1. NbSi4Ti in Amm2, #38: PBEsol density 4.909 g/cc, mean distance to the closest neighbouring atom 2.502 Å, cell length a 3.575 Å, unit cell dimension b 3.523 Å, unit-cell edge length c 13.60 Å, Nb-site bond length averaged over the 10 nearest neighbours 2.698 Å
2. L12 AuPd3, +1% biaxial strain in the (110) plane: PBE density 13.31 g/cc, mean distance to the closest neighbouring atom 2.798 Å, minimum first-shell coordination distance d_min of Pd 2.798 Å, longest Pd–X distance (X = first-shell neighbor) 2.853 Å, strain perpendicular to the (110) plane -0.962 %
3. CdCu2MgO4 in Pm, #6: PBEsol density 5.485 g/cc, mean distance to the closest neighbouring atom 1.968 Å, cell length a 5.320 Å, unit cell dimension b 3.361 Å, unit-cell edge length c 5.565 Å, β (conventional cell) 94.06 degrees
4. Ge2O6SnZr in R3m, #160: PBEsol density 5.363 g/cc, mean distance to the closest neighbouring atom 2.001 Å, cell length a 5.750 Å, unit-cell edge length c 14.64 Å, Ge-site bond length averaged over the 3 nearest neighbours 1.997 Å
5. Li2ZrWO6 in R3: PBE density 5.780 g/cc, mean distance to the closest neighbouring atom 1.968 Å, cell length a 5.224 Å, unit-cell edge length c 14.03 Å, Zr-site bond length averaged over the 6 nearest neighbours 2.116 Å
6. MoZrS4 in Cmmm: r2SCAN density 4.159 g/cc, mean distance to the closest neighbouring atom 2.430 Å, cell length a 8.492 Å, unit cell dimension b 8.579 Å, unit-cell edge length c 3.458 Å, Zr-site bond length averaged over the 6 nearest neighbours 2.539 Å
7. GaAlAs2 in Pmc21: LDA density 4.604 g/cc, mean distance to the closest neighbouring atom 2.430 Å, cell length a 3.968 Å, unit cell dimension b 6.863 Å, unit-cell edge length c 6.531 Å, As-site bond length averaged over the 4 nearest neighbours 2.435 Å
8. cubic BiK3, +2% uniaxial strain along [110]: r2SCAN density 3.368 g/cc, mean distance to the closest neighbouring atom 3.723 Å, minimum first-shell coordination distance d_min of Bi 3.721 Å, longest Bi–X distance (X = first-shell neighbor) 3.757 Å, mean transverse strain ε_trans -0.529 % [observed: unstrained BiK3 (hexagonal, P63/mmc): density = 2.98 g/cm³ (calculated (X-ray) density)]
9. cuprite-type Ag2O: PBEsol density 7.395 g/cc, mean distance to the closest neighbouring atom 2.037 Å, cell length a 4.704 Å, Ag-site bond length averaged over the 2 nearest neighbours 2.037 Å [observed: density = 7.22 g/cm³ (cubic, 298 K), a = 4.74 Å (C3 (cuprite type), diffraction)]
10. LiAuIn2Se4 in I-4: PBEsol density 5.904 g/cc, mean distance to the closest neighbouring atom 2.550 Å, cell length a 5.984 Å, unit-cell edge length c 11.77 Å, Au-site bond length averaged over the 4 nearest neighbours 2.582 Å
11. AsBiO4 in I-4, #82: PBEsol density 4.066 g/cc, mean distance to the closest neighbouring atom 1.798 Å, cell length a 5.855 Å, unit-cell edge length c 8.287 Å, Bi-site bond length averaged over the 4 nearest neighbours 2.217 Å [observed: AsBiO4 (phase not stated): density = 7.14 g/cm³]
12. Fe4Ni2Pt in R-3m, #166: PBE density 10.18 g/cc, mean distance to the closest neighbouring atom 2.416 Å, cell length a 4.129 Å, unit-cell edge length c 17.76 Å, Pt-site bond length averaged over the 8 nearest neighbours 2.582 Å